Computed values

HSEsol run on Cd4CoCu3 (space group P4/mmm) finished: near-Fermi-level density of states (DOS, window half-width ≈ 0.4 eV) = 0.229 states/eV per atom, spin polarization P close to the Fermi level = -7.41 %, largest local spin magnetic moment μ_spin = 1.988 Bohr magnetons
mBEEF run on BaSrAg4Al2 (space group No. 38), (1,1) superlattice finished: near-Fermi-level density of states (DOS, window half-width ≈ 0.4 eV) = 0.541 states/eV per atom
PBEsol run on W3Au (space group No. 223) finished: near-Fermi-level density of states (DOS, window half-width ≈ 0.4 eV) = 0.674 states/eV per atom
TPSS run on Nb3Si (space group No. 59) finished: near-Fermi-level density of states (DOS, window half-width ≈ 0.4 eV) = 0.766 states/eV per atom
r2SCAN run on Sr2AlInSn3 (space group No. 8), (1,1) superlattice finished: near-Fermi-level density of states (DOS, window half-width ≈ 0.4 eV) = 0.369 states/eV per atom
HSE06 run on TaFe2Ni2Zn (space group No. 115), (2,2) superlattice finished: near-Fermi-level density of states (DOS, window half-width ≈ 0.4 eV) = 0.384 states/eV per atom, spin polarization P close to the Fermi level = 11.22 %, largest local spin magnetic moment μ_spin = 2.833 Bohr magnetons
WC run on Fe3Co4Cu (space group P4/mmm) finished: near-Fermi-level density of states (DOS, window half-width ≈ 0.4 eV) = 0.747 states/eV per atom, spin polarization P close to the Fermi level = -33.75 %, largest local spin magnetic moment μ_spin = 2.682 Bohr magnetons
HSE12 run on MnCoFe6Pd2Ni2 (space group No. 6), (2,2) superlattice finished: near-Fermi-level density of states (DOS, window half-width ≈ 0.4 eV) = 0.255 states/eV per atom, spin polarization P close to the Fermi level = -30.87 %, largest local spin magnetic moment μ_spin = 3.851 Bohr magnetons
rev-vdW-DF2+SOC run on Ir2Ni3 (space group No. 139) finished: near-Fermi-level density of states (DOS, window half-width ≈ 0.4 eV) = 1.507 states/eV per atom
r2SCAN+rVV10 run on Zr2Mn2Co2SnPb (space group No. 115), (1,1) superlattice (remark: not the ground state) finished: near-Fermi-level density of states (DOS, window half-width ≈ 0.4 eV) = 0.764 states/eV per atom, spin polarization P close to the Fermi level = -68.54 %, largest local spin magnetic moment μ_spin = 3.583 Bohr magnetons
r2SCAN-L run on ScCu2Al3 (space group P6/mmm) finished: near-Fermi-level density of states (DOS, window half-width ≈ 0.4 eV) = 0.298 states/eV per atom
HISS run on LaCoSiP (space group No. 129) (remark: doubtful: the cells may be in different spin or electronic states, so their differences needn't come from the stated change) finished: near-Fermi-level density of states (DOS, window half-width ≈ 0.4 eV) = 0.303 states/eV per atom, spin polarization P close to the Fermi level = 21.35 %, largest local spin magnetic moment μ_spin = 0.846 Bohr magnetons
PBEsol run on Au4Ni (space group I4/mmm) (remark: doubtful: the average over energy may be far from the value at the Fermi level itself, and can even change the other way) finished: near-Fermi-level density of states (DOS, window half-width ≈ 0.4 eV) = 0.725 states/eV per atom
PBEsol run on Au3Sn (space group No. 44) finished: near-Fermi-level density of states (DOS, window half-width ≈ 0.4 eV) = 0.338 states/eV per atom
vdW-DF2 run on Li2RuIrNi2Ga2 (space group No. 115), (1,1) superlattice finished: near-Fermi-level density of states (DOS, window half-width ≈ 0.4 eV) = 0.637 states/eV per atom
r2SCAN run on CuPdAu2Ni2Sn4 (space group No. 156), (1,1) superlattice finished: near-Fermi-level density of states (DOS, window half-width ≈ 0.4 eV) = 0.319 states/eV per atom
HISS run on MnCu4ZnIn2 (space group P4/mmm) finished: near-Fermi-level density of states (DOS, window half-width ≈ 0.4 eV) = 0.205 states/eV per atom, spin polarization P close to the Fermi level = -11.35 %, largest local spin magnetic moment μ_spin = 4.418 Bohr magnetons
r2SCAN run on TaRhCu (space group I4mm) finished: near-Fermi-level density of states (DOS, window half-width ≈ 0.4 eV) = 0.647 states/eV per atom
OFR2 run on SnSb (space group No. 53), (2,2) superlattice finished: near-Fermi-level density of states (DOS, window half-width ≈ 0.4 eV) = 0.484 states/eV per atom
HSE06 run on Na2NiCuAs2 (space group P-6m2) finished: near-Fermi-level density of states (DOS, window half-width ≈ 0.4 eV) = 0.485 states/eV per atom, Voigt–Reuss–Hill shear modulus = 18.69 GPa, polycrystalline Young's modulus (Hill) = 49.56 GPa, C11 = 120.4 GPa, C12 = 86.03 GPa, C13 = 20.17 GPa
LDA run on In2SbAs (space group No. 129), (2,2) superlattice finished: near-Fermi-level density of states (DOS, window half-width ≈ 0.4 eV) = 0.545 states/eV per atom
PBEsol run on cubic Laves phase YAl2 finished: near-Fermi-level density of states (DOS, window half-width ≈ 0.4 eV) = 0.540 states/eV per atom
r2SCAN run on LaYPt4Ga4 (space group No. 129), (2,2) superlattice finished: near-Fermi-level density of states (DOS, window half-width ≈ 0.4 eV) = 0.533 states/eV per atom
SCAN run on LaCoSi3 (space group No. 107) finished: near-Fermi-level density of states (DOS, window half-width ≈ 0.4 eV) = 0.343 states/eV per atom